monoclinic Ru5Ge (space group P2/m, #10) / mBEEF / calculated energy band gap 0.0 eV
rhombohedral AgTlO2 (space group R-3m, #166), (11-20) facet, film thickness 3.4 Å / LDA / calculated energy band gap 0.5 eV
orthorhombic BaYAgS2Se (space group Cmcm, #63), arsenic-on-selenium substitution, substituted fraction x = 1/6 / r²SCAN / substitutional energy 2.3 eV
alpha-Cr / r²SCAN / N(E) within ~0.4 eV of E_F 0.670 states/eV per atom
NbRh5, slab model of the (100) surface, around 8 angstroms thick, outermost niobium swapped out for tantalum / rev-vdW-DF2 / vacuum work function 4.9 eV
monoclinic AgCuIn2TeS3 (space group Cm, #8) / N12 / mixing energy relative to AgCuIn2S4 and AgCuIn2Te4 in the I-42m structure 25.17 meV/atom
trigonal Sc3ZrGe2C2 (space group P3m1, #156), hafnium-on-scandium substitution (site 1 of 3), substituted fraction x = 1/12 / r²SCAN / N(E) within ~0.4 eV of E_F 0.247 states/eV per atom
triclinic Pb7S2Te5 (space group P-1, #2), aluminum-on-lead substitution (next to 6 Te), substituted fraction x = 1/14 / r²SCAN / a-axis lattice constant 4.491 Å / unit cell dimension b 9.967 Å / c 10.98 Å / average distance from the dopant site to its 6 nearest neighbors 2.960 Å / ΔV/V (per-atom volumes) -2.276 %
tetragonal Y2Pt9Ag (space group P4/mmm, #123) / HSE06 / N(E) within ~0.4 eV of E_F 0.646 states/eV per atom
monoclinic Fe2RuNi2Cu (space group C2, #5) / r²SCAN / N(E) within ~0.4 eV of E_F 0.854 states/eV per atom / spin polarization near the Fermi level -15.43 % / largest local magnetic moment (spin contribution) 3.115 Bohr magnetons
FeNi3P2 (space group C2/c), (001) surface, 10.3 Å film / PBEsol / N(E) within ~0.2 eV of E_F 0.611 states/eV per atom / spin polarization near the Fermi level -5.19 % / largest local magnetic moment (spin contribution) 1.722 Bohr magnetons
hexagonal Mg3Y3PtSi2 (space group P-62m, #189), (10-10) facet, film thickness 18.6 Å / PBEsol / vacuum work function 3.0 eV